| compound | space group | case | method | remark | result |
|---|---|---|---|---|---|
| W (tungsten) | Im-3m, #229 | random substitution of tungsten by phosphorus, N<sub>defects</sub>/N<sub>sites</sub> = 6.0/100, static ions, directional average | LDA + Kubo-Greenwood on PBEsol geometries | not checked against measurements; spin-orbit coupling, which is left out, would probably raise it | residual resistivity 57.4 μΩ cm; residual resistivity per defect concentration 9.6 μΩ cm per % of sites |
| monolayer WS2 on a polar monolayer of CuInP2S6 | - | 2×2 on 1×1 cells, the polar layer strained to fit, the polar layer's dipole towards WS2, which lies on its side with the Cu | r2SCAN+rVV10 | not checked against measurements | valence band maximum relative to the vacuum above (at Γ in the supercell's folded zone) -5.924 eV; share of the valence band maximum on layer 1 from the bottom 6 %; share of the valence band maximum on layer 2 from the bottom 94 %; conduction band minimum relative to the vacuum above (at Γ in the supercell's folded zone) -4.518 eV; share of the conduction band minimum on layer 1 from the bottom 96 %; share of the conduction band minimum on layer 2 from the bottom 4 % |
| gas-phase electron-impact dissociative ionization e + GaOF → GaF⁺ + O + 2e | - | - | PBE0-D3(BJ)//ωB97X-D3(BJ) | not checked against measurements | thermochemical threshold energy at 0 K 13.18 eV |
| Cu + Ba system (two neutral atoms in free space) | - | lowest-energy state found, with respect to the isolated atoms | scalar-relativistic r2SCAN | not checked against measurements | interaction energy (0.7 Å apart) 736.8 eV; interaction energy (0.8 Å apart) 438.2 eV; interaction energy (0.9 Å apart) 261.1 eV; interaction energy (1 Å apart) 158.5 eV; interaction energy (1.1 Å apart) 98.65 eV; interaction energy (1.2 Å apart) 62.67 eV |
| a-SiO<sub>2</sub> with a surface OH coverage of 4.1 per nm² | - | reaction O-H* + Ru(tmm)(CO)3 → O-Ru(CO)3(tmm·H)* (Ru(tmm)(CO)3 = tricarbonyl(trimethylenemethane)ruthenium) at a full inhibitor layer of CF3COOH (bound by CF3COOH + OH* → C2O2F3* + H2O; 3.4 per nm²), less one molecule per cell,, at a gas pressure of 10 Pa, in a 1.45 nm² simulation cell | transition-state theory on ωB97M-V//r2SCAN+rVV10 | not checked against measurements; from a constrained structure, not a true saddle; one patch of a glass that a learned potential made; the product can fall back, so it assumes a further step that takes 1 s; the slab has a lower form; with estimated vibrations | log10 of the net rate per site in s⁻¹, ignoring competing reactions (150 °C) -10.8; log10 of the net rate per site in s⁻¹, ignoring competing reactions (250 °C) -11.4; log10 of the net rate per site in s⁻¹, ignoring competing reactions (350 °C) -11.9 |
| amorphous GaZnO_x (Ga/Zn = 1/5) | - | Zn atom (neighbours O at 1.96, 1.97, 1.98 and 2.05 Å; H at 1.84 Å; nearest metal Zn at 2.89 Å; 1.84 Å from the defect) at interstitial H (charge 0; as H on metal; nearest metals Zn at 1.8 Å, Zn at 1.8 Å, Zn at 2.7 Å, Zn at 2.9 Å and Zn at 2.9 Å) | LAK on r2SCAN geometries | a learned potential made the glass; this form is never the stable one in HSE06 | net s spin on the atom (in its PAW sphere) -0.010 electrons; net p spin on the atom (in its PAW sphere) -0.004 electrons; net d spin on the atom (in its PAW sphere) 0.067 electrons |
| *SiH<sub>2</sub>F<sub>2</sub> → *SiH<sub>2</sub>F + *F over Ir(211) | - | - | optB88-vdW//rev-vdW-DF2 | the same calculation in rev-vdW-DF2 missed its lab check; it probably has a faster way to split | activation barrier from the adsorbed reactant 0.70 eV; energy of the transition state relative to the gas-phase reactant 0.32 eV |
| Si–O bond cleavage in Si(OSiH<sub>3</sub>)<sub>2</sub>F-OSiH<sub>3</sub> (SiO<sub>2</sub> cluster model) by two HF molecules in aqueous solution | - | 1 M pre-complexed etchant, +3 explicit H2O, associative route, alternative to the lowest route found | ωB97M-V/C-PCM//B3LYP-D4 | this method missed its lab check | Gibbs energy barrier at 25 °C (largest rise from the reactants or any minimum reached first) 75.1 kJ/mol |
| RuAl(110) with 4.0 Cl per nm² on its terrace | - | etch step *AlCl2 + *Cl → AlCl3(g) (the Al is an adatom, and takes Cl from the terrace), 1.00 nm² cell | rev-vdW-DF2//r2SCAN+rVV10 | not checked against measurements; its electronic state is in doubt; r2SCAN+rVV10's magnetism here may be an artefact | reaction energy (to the separated products) 2.28 eV; reaction energy (to the adsorbed products, before desorption) 0.17 eV; desorption energy of the gaseous product 2.11 eV; reaction energy (to the adsorbed product in its lowest form found) -0.09 eV; desorption energy of the gaseous product (from its lowest adsorbed form found) 2.37 eV |
| one zinc atom on an unsupported 1H-phase WSe<sub>2</sub> monolayer with one selenium vacancy on the upper side | - | adsorption geometry, approach from the underside | r2SCAN+rVV10 | this method missed its lab check | height above the sheet's mid-plane -4.55 Å |
| TiCl4 adsorbed on bare In0.5Ga0.5As(110) | - | coverage 0.69 per nm², intact | r2SCAN+rVV10 | this method missed its lab check; the alloy is an ordered stand-in | adsorption energy (negative if bound) -1.08 eV |
| the reaction Al(CH3)* → Al* + CH3* on Al/Sc-terminated Al3Sc(111) | - | - | rev-vdW-DF2 | a stray imaginary mode, so a lower structure may lie near | Al-C distance in the transition state (breaking bond) 3.01 Å; magnitude of the transition state's imaginary frequency (rigid slab) 130 cm-1; net Bader charge on the adsorbate in the transition state -0.41 e; zero-point correction to the forward barrier -0.09 eV |
| a-InGaZnO (In:Ga:Zn = 2:1:2) | - | O atom (neighbours Ga at 1.87 Å (which has 4 O), Ga at 1.88 Å (4 O), Zn at 2.16 Å (5 O); 1.51 Å from the defect) at an O vacancy (charge +2; the missing O was bonded to 2 In, 1 Ga and 1 Zn; nearest metals Zn at 1.9 Å, Ga at 2.0 Å, In at 2.4 Å, In at 2.6 Å and Ga at 3.3 Å) | r2SCAN with half a core hole | such values missed their lab check; a learned potential made the glass | shift of the onset of the O K-edge absorption (relative to the same atom without the defect) -0.49 eV; shift of the centroid of the O K-edge absorption (relative to the same atom without the defect) -0.76 eV |
| Hf(OMe)4 adsorbed on β-Si3N4(0001) with 6.0 NH2 and 6.0 NH per nm² | - | molecular adsorption, coverage 0.67 nm⁻² | r2SCAN+rVV10 | - | net Bader charge on the adsorbate -0.08 e; vacuum level shift on adsorption 0.24 eV |
| second transition state in the aqueous cleavage of the Si-Si bond of SiH3-SiH3 (a cluster model of silicon) by HF | - | 3 further explicit waters, etchant at 1 mol/L, associative path; at this point: Si-Si breaks and 2 H transfers | B3LYP-D4/C-PCM | - | Si-Si distance (bond to the leaving group) 3.097 Å; magnitude of the imaginary frequency 480 cm-1 |
| Ga-site W with added F close to the a-Al<sub>2</sub>O<sub>3</sub>/a-InGaZnO<sub>4</sub> interface | - | at a depth of 0.5 Å in amorphous InGaZnO<sub>4</sub> from interface 1 | HSE06 | one site in one model; one charge is only metastable; the glass itself may hold the carrier; includes a wider rearrangement of the stack; this method missed its lab check | transition level above valence band of amorphous InGaZnO4 (+2/+1) 3.21 eV |